Experimentally, ZnMoO4 (wolframite, P2/c) at ambient pressure has a band gap of 3.22 eV. According to B1WC, zinc molybdate (ZnMoO₄) (I4₁/a) (under an applied pressure of 8 GPa) has a theoretical E_gap of 2.74 eV. According to HSE06, PdAg7 (Fm-3m) has a lowest optical phonon frequency at Γ (imaginary shown as negative) of 70.34 cm-1.